{"compound": "CH3NH/NiSi(010) (Ni/Si-terminated, axis convention b < a < c)", "method": "optB88-vdW//rev-vdW-DF2", "remark": "the same calculation in rev-vdW-DF2 missed its lab check", "formation energy E_f with respect to gaseous CH4, NH3 and H2 [eV]": -0.25}
{"compound": "F⁻-induced scission of the Zr–O bond of Zr(OH)3-OSi(OH)3 (a model cluster for Zr silicate) in water", "system": "3 further explicit waters, etchant at 1 mol/L, a path on which the metal first binds the new group", "method": "LC-ωPBE-D3(BJ)/SMD//B3LYP-D4", "remark": "this method missed its lab check; includes the metal's uptake of water; the metal may hold too few waters; forms with a further bridge, which can be much lower, were left out", "free energy of the pre-reaction complex with respect to the isolated reactants at 25 °C [kJ mol⁻¹]": -31.2, "free energy of the Zr–F bond-forming transition state TS1 relative to the isolated reactants at 25 °C [kJ mol⁻¹]": 8.6, "Gibbs free energy of the first intermediate (bond intact, new non-water ligand on the metal) relative to the separated reactants at 25 °C [kJ mol⁻¹]": -53.3, "Gibbs free energy of TS2 (2 H transfers) relative to the separated reactants at 25 °C [kJ mol⁻¹]": -17.8, "free energy of intermediate 2, with the bond unbroken and a new non-aqua ligand on the metal centre, relative to the isolated reactants at 25 °C [kJ mol⁻¹]": -26.3, "ΔG(TS3, Zr–O cleavage) vs. separated reactants at 25 °C [kJ mol⁻¹]": -4.2}
{"compound": "Cu", "space_group": "Fm-3m", "system": "Zr-O pair (Zr on Cu's site and interstitial O), 108-site supercell, 4.14 Å apart, sharing 1 host neighbour, O beside 6 Cu", "method": "r2SCAN", "shortest oxygen-copper distance [angstrom]": 1.93}
{"compound": "gaseous Ga(hfac)3", "system": "hfac: hexafluoroacetylacetonato", "method": "PBE0-D3(BJ)", "total dipole moment [D]": 0.14, "energy of the highest-lying occupied molecular orbital [eV]": -8.46, "calculated H-L gap [eV]": 5.01, "E_ZPE [kJ mol⁻¹]": 535.0, "entropy at 298 K and standard pressure [J/(mol K)]": 949, "ω of the strongest IR band (harmonic) [cm^-1]": 1246}
{"compound": "the gas-phase abstraction MoO2I2 + CH3 → MoO2I + CH3I", "method": "transition-state theory with Eckart tunneling on CCSD(T)//ωB97X-D3(BJ)", "remark": "not checked against measurements; part of the path wasn't followed, so the barrier may be higher; its basis overbinds saddles with such heavy atoms, so the barrier is probably too low", "log10 rate constant (cm3 molecule-1 s-1, 100 °C, high-P limit)": -16.3, "log10 rate constant (cm3 molecule-1 s-1, 200 °C, high-P limit)": -15.5, "log10 rate constant (cm3 molecule-1 s-1, 300 °C, high-P limit)": -14.9, "log10 rate constant (cm3 molecule-1 s-1, 400 °C, high-P limit)": -14.5}
{"compound": "(0001) LaF3 surface", "system": "ligand transfer F* + TiCl4 → Cl* + TiFCl3, which hands Cl to a top La atom (originally bonded to 9 F), 1.33 nm² cell", "method": "r²SCAN+rVV10", "remark": "other bonds change too; the saddle may be that of another motion", "Bader charge of the reacting La atom in the activated complex [e]": 2.36, "Bader charge of the reacting F atom in the activated complex [e]": -0.74, "Bader charge of the reacting Ti atom in the activated complex [e]": 2.19, "Bader charge of the reacting Cl atom in the activated complex [e]": -0.66}
{"compound": "amorphous 2:1:1 indium-gallium-zinc oxide", "system": "O atom (bonded to 4 In; 3.24 Å from the defect) at interstitial H (charge -1; as a hydroxyl; nearest metals In at 2.5 Å, In at 2.7 Å, Zn at 2.8 Å, Zn at 2.8 Å and In at 2.9 Å)", "method": "r2SCAN", "remark": "such values missed their lab check; a learned potential made the glass; the structure isn't a minimum in HSE06; metals trap two of the electrons, and in HSE06 such forms are almost never as stable as charge +1; includes a lasting rearrangement of the glass", "¹⁷O quadrupolar coupling constant C_Q [MHz]": -1.12, "asymmetry parameter of the nuclear quadrupole interaction": 0.67}
{"compound": "Rh", "space_group": "Fm-3m", "system": "Ar trapped at a vacancy, Ar next to 12 Rh", "method": "RPBE on rescaled r²SCAN geometries", "remark": "not checked against measurements; the small cell strains the interstitial, raising its energy", "binding energy of interstitial argon to the vacancy excluding ZPE (positive for attraction) [eV]": 6.78, "trapping energy of interstitial argon at the vacancy (positive if trapping is favourable, including r2SCAN zero-point energy) [eV]": 6.81}
{"compound": "amorphous TiO2 surface bearing 4.1 OH groups per nm²", "system": "reaction O-H* + Ru(chd)(CO)3 → O-Ru(CO)3(chd·H)* (Ru(chd)(CO)3 = tricarbonyl(1,3-cyclohexadiene)ruthenium), 1.46 nm² cell", "method": "ωB97M-V//r²SCAN+rVV10", "remark": "r2SCAN+rVV10 missed its lab check on barriers; one patch of a glass that a learned potential made", "activation energy from the adsorbed state [eV]": 0.88, "ETS relative to the separated reactants [eV]": -0.08}
{"compound": "gas-phase dissociation c-C4H3F5⁺ → C4H3F4⁺ (SMILES F[C]1CC(F)C1(F)F) + F", "system": "parent molecule: 1,1,2,2,3-pentafluorocyclobutane", "method": "ωB97M-V//ωB97X-D3(BJ)", "remark": "not checked against measurements", "dissociation energy at 0 K [eV]": 3.14}
{"compound": "Nb(110) with 7.3×10¹⁴ cm⁻² F adsorbed on the terrace", "system": "etch step *NbF3 + *F → NbF4(g) (the Nb is an adatom, and takes F from the terrace), 1.23 nm² cell", "method": "rev-vdW-DF2//r²SCAN+rVV10", "remark": "not checked against measurements", "reaction energy excluding product desorption [eV]": -0.06, "ΔE_rxn with the product adsorbed in its lowest-energy form found [eV]": -0.35}
{"compound": "NH2/NH-terminated β-Si3N4(0001) (6.0 NH2 nm⁻², 6.0 NH nm⁻²)", "system": "reaction N-H* + SiMe3(NEt2) → N-SiMe3* + HNEt2 (first ligand exchange), 1.50 nm² cell", "method": "ωB97M-V//r²SCAN+rVV10", "remark": "not checked against measurements; includes a rearrangement after desorption; the by-product is still bonded", "energy required to desorb the gaseous product [eV]": -1.42}
{"compound": "bare C54-TiSi2(001)", "system": "reaction [C2H6N]* + HfCl4 → Cl* + [C2H6N]HfCl3 at a full inhibitor layer of (dimethylamino)trimethylsilane (bound by SiMe3(NMe2) → SiC3H9* + C2H6N*; 1.3 per nm²), 1.57 nm² cell", "method": "optB88-vdW//r²SCAN+rVV10", "remark": "not checked against measurements; the slab has a lower form", "ΔE, separated reactants → separated products [eV]": -0.49}
{"compound": "amorphous SiO2 surface bearing 4.1 OH groups per nm²", "system": "(cyclopentadienyl)tris(dimethylamido)hafnium adsorbed on a full inhibitor layer of trimethoxy(phenyl)silane (bound by SiPh(OMe)3 + H* → SiC8H11O2* + CH4O; 2.1 per nm²), less one molecule per cell,, 1.45 nm² cell", "method": "r²SCAN+rVV10", "remark": "not checked against measurements; one patch of a glass that a learned potential made; the reference layer relaxed to a lower form; the slab has a lower form", "molecular ΔE_ads (negative for binding) [eV]": -1.09}
{"compound": "free-standing (112) slab of tetragonal (P42/nmc) Hf0.5Zr0.5O2 with 8 cation layers", "system": "indexed on a 3.6 × 3.6 × 5.2 Å cell, Hf and Zr in alternate planes, at +3% biaxial strain, bare", "method": "r²SCAN+rVV10", "remark": "the same calculation in HSE06 missed its lab check; it may have no barrier to the lower form; only metastable; the k-mesh can miss a band edge", "ionization energy (IE) from the bulk VBM to the mean vacuum level of the two faces [eV]": 7.00}
{"compound": "amorphous 1:2:1 indium-gallium-zinc oxide", "system": "Ga atom (bonded to 5 O; 3.89 Å from the defect) at an O vacancy (charge +2; the missing O was bonded to 2 In and 1 Ga; nearest metals In at 2.4 Å, Ga at 2.6 Å, Ga at 2.8 Å, In at 3.0 Å and Ga at 3.2 Å)", "method": "r2SCAN", "remark": "not checked against measurements; a learned potential made the glass; without the cell's charged background, about 0.2 eV higher per unit of positive charge; with the core hole its sign may differ", "initial-state chemical shift of the Ga 1s binding energy from its mean in the defect-free film [eV]": -0.13, "initial-state Ga 1s core-level binding energy shift relative to the same atom in the defect-free structure [eV]": 0.14}
{"compound": "Li adatom on a freestanding h-BN monolayer", "method": "HSE06", "remark": "not checked against measurements", "E_f(q = 0), μ_Li = μ(bcc Li) [eV]": 1.54}
{"compound": "neutral complex [Ga(C2O4)(OH)(H2O)3] in water", "system": "octahedral, singlet, ligand bound by 2 carboxyl O; ligand, in any protonation state: oxalate", "method": "B3LYP-D4/C-PCM with no outer waters", "oxygen–hydrogen bond length for the most positive hydrogen [angstrom]": 0.973, "zero-point energy (ZPE) [kJ mol⁻¹]": 300.0, "coordination number of Ga": 6}
{"compound": "gaseous AsF⁻", "system": "doublet, anion of: arsenic monofluoride", "method": "ωB97X-D3(BJ)", "Hirshfeld partial charge on arsenic [e]": -0.67, "Hirshfeld partial charge on fluorine [e]": -0.34, "Hirshfeld ρs(As)": 0.94, "Hirshfeld ρs(F)": 0.06}
{"compound": "CuAl2", "space_group": "I4/mcm", "system": "Mo migration by the vacancy mechanism, on Al's site, paired with a vacancy of Al", "method": "r2SCAN", "Bader charge on Mo at the saddle point [e]": -0.40, "μ(Mo) at the transition state [μ_B]": 0.0, "transition-state relaxation volume [Å3]": -7.7, "minimum Mo-Cu distance at the transition state [angstrom]": 2.50, "minimum Mo-Al distance at the transition state [angstrom]": 2.73}
{"compound": "Ga-Zn-O in the amorphous phase (Ga:Zn at. ratio 1:5)", "system": "O atom (bonded to 1 Ga and 3 Zn at 1.91 to 2.05 Å), defect-free, quenched sample 1", "method": "HSE06 on r²SCAN geometries", "remark": "such values missed their lab check; a learned potential made the glass", "¹⁷O quadrupolar coupling constant C_Q [MHz]": 3.17}
{"compound": "gaseous As(SMe)3", "method": "PBE0-D3(BJ)", "d_min(As-S), central atom to ligand [angstrom]": 2.235, "d_max(As-S), center to ligand [angstrom]": 2.248, "partial charge on the central As from IAO population analysis [e]": 0.41, "central-atom As charge from Bader charge analysis [e]": 0.84}
{"compound": "Sc-substituted m-phase Hf0.5Zr0.5O2 (P21/c) with a Sc cation fraction of 6.25% and a compensating O-vacancy fraction of 1.56%", "system": "clamped to the polar phase's (001) plane at -3% biaxial strain, in its own lowest orientation, one quasi-random Hf15Zr15Sc2O63 cell", "method": "LDA", "remark": "not checked against measurements", "mean static dielectric constant at fixed strain": 17.2, "static κ normal to the film at fixed strain, long axis out-of-plane, 2-fold axis in-plane": 15.0, "average high-frequency dielectric constant ε∞": 5.15, "smallest eigenvalue of the static εr tensor at zero strain change": 14.8, "middle principal static relative permittivity at fixed strain": 17.9, "largest eigenvalue of the static dielectric tensor at fixed strain": 18.9}
{"compound": "an isolated pair of neutral Y and I atoms", "system": "lowest electronic state found, relative to the separate atoms", "method": "scalar-relativistic MP2", "remark": "not checked against measurements", "V(r = 1.8 Å) [eV]": 11.74, "V(r = 2 Å) [eV]": 3.012, "V(r = 2.2 Å) [eV]": -1.332, "V(r = 2.4 Å) [eV]": -3.349}